DFT results

1. WAs14O24 in P1, No. 1, (1-11) slab: DFT-r2SCAN surface energy 0.1 J/m2
2. hafnium tungsten silicide (HfWSi) in Pnma, No. 62, (112) slab: r2SCAN+rVV10 surface energy 2.9 J/m2
3. cesium silver oxide (CsAgO) in I4/mmm, No. 139, (110) slab: DFT-r2SCAN surface energy 0.2 J/m2
4. HfCuSiAs in P4/nmm, No. 129, (103) slab: DFT-r2SCAN surface energy 1.5 J/m2